Ga2GeSe in I-42d, (110) surface, 4.0 Å film
functional: HISS
electron affinity: 3.53 eV

AgCuSb in P4/nmm, #129
functional: PET-OMat-S (machine-learned potential)
shear modulus (Hill average): 21.85 GPa
Young's modulus (Hill average): 60.23 GPa
elastic constant C11: 110.1 GPa
elastic constant C12: 68.63 GPa
elastic constant C13: 62.87 GPa
elastic constant C33: 136.0 GPa

alpha-Ga2O3, Li(Ga), 1 in 16
functional: r2SCAN
net spin moment of the cell: 2 μB
largest spin moment on one atom: 0.298 μB

CdIn4Sb4Se in Cm, #8, V(Sb)× (site 1 of 4), 30-atom cell, from the pure elements
functional: MACE-MPA-0+D3(BJ) (machine-learned potential)
defect formation energy: 1.45 eV

ordered Hf0.5Zr0.5Ta2 in F-43m, #216, Hf(Ta)×, 24-atom cell, from the pure elements
functional: TPSS
remark: doubtful: it includes the strain energy of another functional's geometry
defect formation energy: 0.53 eV

Zr2FePtSb2 in I-42d, Mn substituting for Fe, 1 in 4
functional: BLYP
remark: doubtful: it includes the strain energy of another functional's geometry
substitution energy: 0.48 eV

PbSn2S3 in P-3m1
functional: mBEEF
calculated gap between filled and empty levels: 0.071 eV

AuGaBrI3 in P1, #1, 2D form, 1 layer
functional: HSE06+D3(BJ)
calculated smallest direct gap: 3.425 eV

BaFeCoP2 in I-4m2, #119, V(Ba)×, 25-atom cell
functional: vdW-DF
density of states within about 0.4 eV of the Fermi level: 0.437 states/eV per atom

Ti3FeN in Cmcm, #63, S(N), 1 in 6
functional: SOGGA
density of states within about 0.4 eV of the Fermi level: 0.737 states/eV per atom

(110) Zr4CoAg surface in P4/mmm, #123, 9.0 Å film
functional: vdW-DF-C09
work function: 3.28 eV

(100) Fe2NiAs surface in I4/mmm, #139, 7.0 Å film
functional: LDA
work function: 4.33 eV

CdZn3S3Te in R3m, neutral Zn interstitial, 32-atom cell
functional: DD-r2SCANH
calculated widest gap near the Fermi level: 2.837 eV
calculated gap between filled and empty levels: 2.837 eV

Ag2HgSnSTe3 in Cm, #8
functional: r2SCAN
lattice constant a: 8.811 Å
lattice constant b: 9.011 Å
lattice constant c: 7.679 Å

Ir3PtGe4 in Pm, neutral Pt vacancy, 32-atom cell
functional: r2SCAN
mean outward shift of the defect site's first shell of neighbours: -0.058 Å
largest shift of a host atom: 0.221 Å

(100) ScNbSi surface in I4/mmm, #139, 3.8 Å film
functional: HISS
remark: doubtful
density of states within about 0.2 eV of the Fermi level: 0.972 states/eV per atom

Nb2FeGa3 in P63/mmc, (10-10) surface, 13.1 Å film
functional: r2SCAN
net moment: 0.31 μB per atom

Sr2IrZn in R3m, #160, V(Ir)×, 28-atom cell
functional: LDA
density of states within about 0.4 eV of the Fermi level: 0.531 states/eV per atom

W2TiSiC4 in P3m1, (11-20) surface, 8.0 Å film
functional: HSE06
ionization potential: 4.58 eV

Sn2Pt2S5Se3 in P3m1, Ga substituting for Pt (next to 6 S), 1 in 6
functional: r2SCAN
remark: doubtful: it includes the strain energy of another functional's geometry
substitution energy: -0.09 eV

RhCo6Ni2Al3 in Fmmm, neutral Rh-on-Co antisite (next to 4 Al, 4 Co, 2 Ni and 2 Rh), 36-atom cell, from the pure elements
functional: PBEsol
remark: doubtful: it relaxed to a cell whose proportions differ from the given one's by over 8%
defect formation energy: -0.28 eV

(010) InSb3Se6 surface in P2_1/m, #11, 4.1 Å film
functional: N12
electron affinity: 3.55 eV

Sr2Nb2O7 in C2/m, #12
functional: rMS-RPBEl
remark: doubtful: it includes the strain energy of another functional's geometry
energy of formation: -2.81 eV per atom

ordered Mg0.25Cd0.75Te in Pm, #6
functional: PBEsol
calculated widest gap near the Fermi level: 1.035 eV
calculated gap between filled and empty levels: 1.035 eV

SrSbO2Cl in P2_1/m, #11
functional: r2SCAN+rVV10
hole mass (harmonic mean over directions): 1.331 m_e

(100) IrB2 surface in Pmmn, #59, 7.8 Å film
functional: MS-PBEl
surface energy: 1.99 J/m²

Nb2Mo2AlC3 in P63/mmc
functional: rSCAN
density of states within about 0.4 eV of the Fermi level: 0.448 states/eV per atom

CaAg2Ga in R-3m, #166
functional: PBEsol
bulk modulus: 44 GPa

SnGe5 in P1, #1, V(Ge)× (site 9 of 10), 36-atom cell, Ge-rich
functional: r2SCAN
defect formation energy: 1.81 eV

Fe6Co2N in I4/mmm, #139
functional: MACE-MPA-0 (machine-learned potential)
energy of formation: -0.01 eV per atom

Mg6CoNiO8 in P4/mmm, #123, V(O)× (next to 6 Mg), 32-atom cell
functional: EV93
remark: doubtful: the moment doesn't fit the electron count, so bands are partly filled on this k-mesh
calculated gap between filled and empty levels: 0.000 eV

Y5IrRhO12 in C2, #5
functional: PBEsol
mean distance from Ir to its 6 nearest neighbours: 1.949 Å
mean distance from Rh to its 6 nearest neighbours: 1.977 Å